Calculated properties

ωB97M-V/SMD//B3LYP-D4 with 12 explicit outer waters predicts that the aqueous [Ta(O2)3(H2O)2]⁻ ion (dodecahedral, singlet, ligand bound by 6 O; ligand, in any protonation state: peroxide) has a total intrinsic atomic orbital (IAO) charge on the outer waters of -0.15 e. ωB97M-V/SMD//B3LYP-D4 with 12 explicit outer waters predicts that [NbF7]2- (solvent: water) (capped trigonal prismatic, singlet) has a total intrinsic atomic orbital (IAO) charge on the outer waters of -0.33 e. ωB97M-V/SMD//B3LYP-D4 with 12 explicit outer waters predicts that the [Zr(H3SiO4)(OH)(H2O)6]²⁺ complex in water (dodecahedral, singlet, ligand bound by 1 O, protonated at O ×3; ligand, in any protonation state: silicate) has a total intrinsic atomic orbital (IAO) charge on the outer waters of 0.75 e. ωB97M-V/SMD//B3LYP-D4 with 12 explicit outer waters gives [Ge(C6H4O2)2(H2O)2] in aqueous solution (octahedral, singlet, ligand bound by 4 phenolic O; ligand, in any protonation state: catecholate) a total intrinsic atomic orbital (IAO) charge on the outer waters of 0.20 e.